[r2SCAN] BaFeTe3 (P-1, No. 2): calculated minimum direct band gap = 0.23 eV
[r2SCAN] Ag2OF (P-3m1): mass density = 7.64 g cm⁻³, energy relative to competing phases = 42 meV per atom, cohesive energy of the solid = 2.98 eV atom⁻¹, DOS at the Fermi level = 0.28 per eV per atom